Computed values

Crystal, Symmetry, measured, Functional, Remark, Enthalpy of formation [eV per atom]
Ga2LiRbS4, I-4, -, r2SCAN+D3(BJ), doubtful: it includes the strain energy of another functional's geometry, -1.16
zirconium monosilicide (ZrSi), Fm-3m, "ZrSi (FeB type, Pnma): formation enthalpy -37 kcal/mol, or -0.802 eV/atom (298 K)", r2SCAN-L, -, -0.70
GeSSc2, P6_3/mmc, -, r²SCAN, -, -1.51
TaFeIrZn, F-43m, -, PBEsol, -, -0.36
LaNi, R-3m, "LaNi (CrB type, Cmcm): formation enthalpy -49.6 kJ/mol", SCAN, doubtful: it includes the strain energy of another functional's geometry, -0.28
TaAlAg4, F-43m, -, r2SCAN+rVV10, -, 0.56
B2CTe, I-42d, -, PBEsol, -, 0.44
BeCd4Se5, R3m, -, r²SCAN, -, -0.72
HfN4Ti2V, P3m1, -, HSE06, doubtful: it includes the strain energy of another functional's geometry, -1.49
CN3TiV3, Pm-3m, -, rMS-RPBEl, -, -0.94
Ba3Bi2, P-3m1, -, PBEsol, -, -0.95
Hg2SeTe4Zn3, R3m, -, BEEF-vdW, doubtful: it includes the strain energy of another functional's geometry, -0.28
Al2Co2PbSi, Imma, -, MACE-MPA-0 (machine-learned potential), -, -0.13
C2NVZr2, I4/mmm, -, PBEsol, -, -0.90
HgLi2S2Se2Si, Fmm2, -, LDA, -, -0.84
SbTiW2, P4_2/mmc, -, PBEsol, -, 0.00